First-principles data

1. freestanding (-111)-oriented monoclinic ZrO2 (P21/c) thin film with a thickness of 6 cation layers, bare, doped with 1 Nb for Zr and 1 N for O per 44 Å² cell, dopants in the middle layers: r2SCAN+rVV10 (remark: not checked against measurements) min. Nb–N dist. 1.97 Å, average change in the vectors between bonded atoms far from any dopant 0.01 Å